formula, case, method, remark, net Co growth per cycle (400 °C) [atoms/nm²], net Si growth per cycle (400 °C) [atoms/nm²]
"thermal ALD of CoSi2 on Co/Si-terminated CoSi2(110) from CoH(PF3)4, then SiHCl3, then H2", "doses: 10 Pa for 2 s then 100 Pa for 10 s then 100 Pa for 10 s, with 5 s purges", a mean-field microkinetic model on r2SCAN+rVV10//rev-vdW-DF2 (worse than guessing on published processes), "this model missed its lab check; growth from the precursor alone may be false; some by-products' volatility is assumed; etching; that may be false, as this functional puts deposition too far uphill; etching may be this functional's error", -0.84, -1.7